First-principles data

Formula & Symmetry & Functional & Result \\
\hline
SnAu6CuSr2 & #12 & r2SCAN & 450 nm reflectance 57 %; 550 nm reflectance 62 %; 633 nm reflectance 64 %; 650 nm reflectance 65 % \\
NpTlK2S4 & #10 & r2SCAN+rVV10 & thallium electric field gradient (V_zz) -5.95 ×10²¹ V/m²; electric field gradient asymmetry η at the thallium nucleus 0.45 \\
Ag2LiSbCl6 & #146 & r2SCAN & energy above the ground-state hull 42 meV per atom; cohesive energy (E_coh) 2.81 eV atom⁻¹; density 3.86 g/cm³; heat of formation with spin-orbit effects included -1.039 eV atom⁻¹ \\
Zr5Ge3O & #193 & r2SCAN & average QTAIM charge of Zr 1.35 e; average QTAIM charge of Ge -1.76 e; average QTAIM charge of O -1.45 e \\